Calculated properties

## K₂Hf₂Br₅Cl [Amm2, #38]
GGA-PBEsol results
volume: 28.6 Å³ per atom

## MgZrGe₂O₇ [C2, #5], neutral point defect Hᵢ, 33-atom cell, μ_i = μ_i(pure element)
r²SCAN results
defect formation energy: 2.47 eV

## Na2H2Cl3F [Pm]
HSE06 results
calculated band gap: 6.39 eV

## Zr₂TaSe₅Te [Cm, #8], 2D slab, N = 2 layers
optPBE-vdW results
remark: doubtful
work function: 5.13 eV

## SnGaF5 [C2/c], Bi substituting for Sn, 25% Bi
GGA-PBEsol results
remark: doubtful: the cells may differ in a second way, such as a distortion that only some of them made, so their differences needn't come from the stated change
lattice constant a: 8.593 Å
lattice constant b: 6.957 Å
lattice constant c: 7.404 Å
mean distance from the doped site to its 4 nearest neighbours: 2.294 Å
change in volume per atom: -2.025 %

## (0 1 0) K₅H₃F₂ surface [C2/m, #12], 7.7 Å thick film
r²SCAN results
electron affinity: 0.47 eV

## AlB2-type ScB2 [P6/mmm], Ru substituting for Sc, 1 in 8
r2SCAN+D3(BJ)-ATM results
substitution energy: 1.28 eV

## ScNbC₂ [P6₃/mmc, #194], point defect W_Sc, 1 out of 8
rVV10 results
remark: doubtful: it includes the strain energy of another functional's geometry
substitution energy: 0.77 eV

## TaAl2 [Pnma], Mn substituting for Ta, 1 in 8
r2SCAN+rVV10 results
substitution energy: 0.39 eV

## Cr₃CoTe₈ [C2/m, #12], 2D slab, N = 2 layers
HSE06 results
density of states within about 0.2 eV of the Fermi level: 0.323 states/eV per atom
spin polarisation near the Fermi level: 21.60 %
largest spin moment on one atom: 3.233 μB

## BaPdN [P4₂/mmc, #131], neutral point defect Hᵢ, 24-atom simulation cell
r2SCAN+SOC results
density of states within about 0.4 eV of the Fermi level: 0.437 states/eV per atom

## (1 0 0) SrRh₂Ga₂ surface [I4/mmm, #139], 8.6 Å thick film
HISS+SOC results
density of states within about 0.2 eV of the Fermi level: 0.223 states/eV per atom

## (1 0 0) Ruddlesden–Popper NaLaTiO₄ surface, 7.5 Å thick film
AM05 results
electron affinity: 1.78 eV

## MgAuSe2O6 [P-1], neutral O interstitial, 30-atom cell
r2SCAN-L results
remark: doubtful: the average over energy may be far from the value at the Fermi level itself, and can even change the other way
density of states within about 0.4 eV of the Fermi level: 0.119 states/eV per atom

## (0 1 0) Cs₂AgCuO₄ surface [Amm2, #38], 10.4 Å thick film
r²SCAN results
electron affinity: 2.63 eV

## (1 1 0) NbPd surface [P4/mmm, #123], 7.9 Å thick film
r²SCAN results
work function: 4.24 eV

## LiAlP₂S₆ [C2/c, #15]
HSE06+D3 results
calculated smallest direct gap: 3.943 eV

## Nb₉Mo₇ [Pm3̄m, #221], point defect Zr_Nb (next to 8 Nb), 1 out of 18
r²SCAN results
density of states within about 0.4 eV of the Fermi level: 0.800 states/eV per atom

## Nb₅Ir₄Rh [P4/mmm, #123], point defect Pt_Rh, 1 out of 4
r²SCAN results
substitution energy: -0.64 eV

## (1 0 0) LaRu₂GeSi surface [I4mm, #107], 6.3 Å thick film
r²SCAN results
mean distance to the nearest neighbour: 2.525 Å
distance between the film's outermost nuclei: 4.341 Å
shortest distance between two atoms: 2.295 Å

## Mg₅Au₆Ga [C2/m, #12], neutral point defect Ga_Mg (next to 8 Au), 24-atom cell, μ_i = μ_i(pure element)
MACE-MPA-0 (machine-learned potential) results
defect formation energy: 0.97 eV

## (112̄0) BaMgPdAl surface [R3m, #160], 6.7 Å thick film
r²SCAN results
surface energy: 0.78 J/m²

## (0 0 1) Mg₂Ni₄C surface [I4₁/amd, #141], 11.2 Å thick film
r²SCAN results
mean distance to the nearest neighbour: 2.086 Å
distance between the film's outermost nuclei: 9.689 Å
shortest distance between two atoms: 1.816 Å

## AsSe₂ [C2/m, #12], 2D slab, layer count 1
HSE06+D3 results
calculated band gap: 1.45 eV

## LiLuTe2 [P-3m1], (11-20) surface, 6.3 Å film
TASK results
electron affinity: 2.90 eV

## CdZn₇Se₂Te₆ [Pmm2, #25], neutral point defect Va_Zn (site 2 of 5), 32-atom simulation cell
r²SCAN results
mean outward shift of the defect site's first shell of neighbours: -0.149 Å
largest shift of a host atom: 0.254 Å

## (112̄0) SrMgZn surface [P6̄m2, #187], 4.8 Å thick film
HSE06 results
remark: doubtful: it includes the strain energy of another functional's geometry
surface energy: 0.58 J/m²

## (1 1 0) MnP-type PdSn surface, 5.0 Å thick film
HSE06 results
remark: doubtful
density of states within about 0.2 eV of the Fermi level: 0.226 states/eV per atom

## InGaSe₃ [P2₁/m, #11], 2D slab, N = 4 layers
GAM results
ionization potential: 5.89 eV

## YScInAl [P4mm, #99], point defect Cd_In, 1 out of 8
optPBE-vdW results
remark: doubtful: it includes the strain energy of another functional's geometry
substitution energy: 0.06 eV

## Mg2HgZnS4 [R3m]
HSE06 results
lattice constant a: 4.003 Å
lattice constant c: 39.40 Å

## SrPt2ZnGe [I-4m2], (100) surface, 10.8 Å film
HISS results
density of states within about 0.2 eV of the Fermi level: 0.351 states/eV per atom